DFT results

When TiCr2 (#227) is calculated with RPBE (remark: not checked against measurements), the G/A (ballistic) across (001) is 0.554 ×10¹⁵ S/m², the G/A (ballistic) across (110) is 0.564 ×10¹⁵ S/m², the G/A (ballistic) across (111) is 0.561 ×10¹⁵ S/m² and the average Sharvin conductance per unit area over all plane orientations is 0.564 ×10¹⁵ S/m².
We ran PBEsol ΔSCF on r²SCAN+rVV10 geometries on GaN(0001) with 75% OH and 25% H2O on the top-layer Ga sites (remark: its lab check passed, but had no case like this; the slab has an unscreened polarization field; the surface is metastable, as it has a lower form; its calibration, in a metal, may not carry over) and found that its interior Ga 2p3/2 BE (depth ≈ 6 Å, vs. E_vac, one-point calibration to experiment) is 1122.02 eV.
When the SiH + NCO⁺ product channel in the gas-phase dissociation of SiH(NCO)⁺ is calculated with ωB97M-V//ωB97X-D3(BJ) (remark: not checked against measurements), the fragmentation energy at 0 K is 7.62 eV.
We ran HSE06 on r²SCAN geometries on an O atom (bonded to 1 Ga and 3 Zn at 1.88 to 2.13 Å) in amorphous InGaZnO4 (cooled at 3 K/ps) (defect-free, quenched sample 1) (remark: such values missed their lab check; a learned potential made the glass) and found that its ¹⁷O C_Q is 2.30 MHz.
We ran harmonic transition-state theory on RPBE//rev-vdW-DF2 on the decomposition of adsorbed cyclic CH(O)CHCHCHCH to adsorbed cyclopentadienyl and adsorbed atomic oxygen on the (111) surface of nickel and found that its log10 k_fwd (s⁻¹) at 200 °C is 8.6, its log10 k_fwd (s⁻¹) at 300 °C is 9.4, its log10 k_fwd (s⁻¹) at 400 °C is 10.0 and its log10 of the backward rate constant in site⁻¹ s⁻¹ at 300 °C and unit coverages is -0.8.
When regular Hf–O bond near the interface between amorphous InGaZn4O7 and amorphous HfO2 on top of it (0.9 Å into the amorphous HfO2 from interface 1, total charge 0, reaction: Hf-O + H2 → Hf-H + H-O) is calculated with r2SCAN meta-GGA (remark: one path at one site in one model; an end point may not be fully relaxed; the path dips below its start; not checked against measurements), the energy of reaction (final minus initial state) is -0.02 eV.
When an O atom (bonded to 1 In and 2 Zn; 2.88 Å from the defect) at interstitial H (charge +1; as a hydroxyl; nearest metals Zn at 2.5 Å, Zn at 2.5 Å, In at 2.8 Å, In at 2.9 Å and In at 3.1 Å) in amorphous In-Zn oxide (In:Zn = 1:1) is calculated with r2SCAN meta-GGA (remark: such values missed their lab check; a learned potential made the glass), the ¹⁷O C_Q is 4.38 MHz and the electric field gradient asymmetry parameter is 0.78.
We ran ωB97M-V/C-PCM//B3LYP-D4 on F⁻-induced Si–O bond scission in the SiO2 model cluster SiF3-OSi(OH)F2 in water (associative attack at 1 molar etchant, with 3 more water molecules included explicitly) (remark: this method missed its lab check; the change with temperature is unreliable) and found that its common logarithm of the transition-state theory (TST) rate per bond per second in 1 molar etchant at 80 °C is 6.1.
We ran a collision-limit estimate on PBE0-D3(BJ) with Lindemann falloff on the gas-phase reaction Ta(CH3O)5 → TaO(CH3O)4 + CH3 (remark: not checked against measurements) and found that its upper bound on the rate constant as log10(k/s⁻¹), 300 °C, 100 Pa N2 is -13.6.
We ran RPBE//r²SCAN+rVV10 on the reaction MoCp2H2 → C10H11Mo* + H* (by C-H scission; MoCp2H2 = bis(cyclopentadienyl)dihydridomolybdenum) on bare Ru(0001) (1.01 nm² cell) (remark: r2SCAN+rVV10 missed its lab check on barriers; crowded by its periodic images; the adsorbed molecule has a nearly broken bond) and found that its activation energy E_a referenced to the adsorbed state is 0.97 eV.
When WF6 adsorbed on a full inhibitor layer of acetic acid (bound by AcOH + NH2* → C2H3O2* + NH3; 4.3 per nm²), less one molecule per cell, on amorphous Si3N4, surface groups: 4.3 NH2/nm² + 4.3 NH/nm² (lateral cell area: 1.16 nm²) is calculated with optB88-vdW//r²SCAN+rVV10 (remark: not checked against measurements; one patch of a glass that a learned potential made; the slab has a lower form), the adsorption energy for molecular (undissociated) adsorption, negative if favourable is -0.73 eV.
When the aqueous cleavage of the Si-N bond of SiCl(OH)2-NHSiH3 (a cluster model of nitride with leftover Cl) by HF with H3O⁺ (reactants plus 3 explicit H2O, preformed etchant complex conc. 1 M, associative mechanism) is calculated with PBE0-D3(BJ)/SMD//B3LYP-D4 (remark: this method missed its lab check; the change with temperature is unreliable; ωB97M-V's Si-N barriers are far below those from measured etch rates), the log10(k_Eyring/s⁻¹) per bond at 80 °C with 1 mol/L pre-associated etchant is 3.9.